DFT results

Sr2Pb [Pnma] | vdW-DF3-opt2 (remark: doubtful: it includes the strain energy of another functional's geometry) | ΔEf: -0.60 eV per atom
BaSrMg10Ni4 [C2/m] | PBEsol | ΔEf: -0.07 eV per atom
VSn2Se6 [R-3] | r2SCAN+D3(BJ) | ΔEf: -0.49 eV per atom
K2Na2PdPtAs4 [C2/m] | vdW-DF2 | ΔEf: -0.55 eV per atom
ZrTiSe6 [P-1] | r2SCAN+D3(BJ) | ΔEf: -1.10 eV per atom
Ta2Ru [I4/mmm] | HSE06 (remark: doubtful: it includes the strain energy of another functional's geometry) | ΔEf: -0.44 eV per atom
ilmenite-type cadmium metagermanate | AM05 | ΔEf: -1.53 eV per atom
Ta3Nb3In2 [I4mm] | SCAN+rVV10 (remark: doubtful: it includes the strain energy of another functional's geometry) | ΔEf: -0.07 eV per atom
Cs3RbTeSSe4 [Cm] | r2SCAN | ΔEf: -0.98 eV per atom
Zn2Al3GaSe4S4 [P222] | MS1 | ΔEf: -0.92 eV per atom
Cs7NaTe8 [Cm] | PET-OMat-S+D3(BJ) (machine-learned potential) | ΔEf: -0.84 eV per atom
Ba3Hg2P4 [C2/m] | PET-OMAD-S (machine-learned potential) | ΔEf: -0.77 eV per atom
GeAs5 [C2/m] | r2SCAN | ΔEf: 0.16 eV per atom
Rh2NiAl4 [R-3m] | PBEsol | ΔEf: -0.81 eV per atom
LaAl3O6 [C2/c] | r2SCAN | ΔEf: -3.36 eV per atom
BaZn2Al2Ga3 [Cm] | WC (remark: doubtful: it includes the strain energy of another functional's geometry) | ΔEf: -0.26 eV per atom
CaAg4ZnGa2 [R-3m] | PBEsol | ΔEf: -0.15 eV per atom
MgCd3Ga5 [Fmm2] | HSE06 | ΔEf: 0.03 eV per atom
MgZnPb6S8 [P-1] | PET-OMAD-S (machine-learned potential) | ΔEf: -0.63 eV per atom
Mg4NiCu [P4/mcc] | PBEsol | ΔEf: -0.12 eV per atom
Hf4ZrC5 [I4/m] | r2SCAN+SOC (remark: doubtful: it includes the strain energy of another functional's geometry) | ΔEf: -1.13 eV per atom
HfCo6Zn5 [Cmmm] | BEEF-vdW (remark: doubtful: it includes the strain energy of another functional's geometry) | ΔEf: -0.04 eV per atom
Zn3Ta2O8 [C2/c] | r2SCAN | ΔEf: -2.44 eV per atom
Tl2Pd3Se4 [Fmmm] | LDA (remark: doubtful: it includes the strain energy of another functional's geometry) | ΔEf: -0.29 eV per atom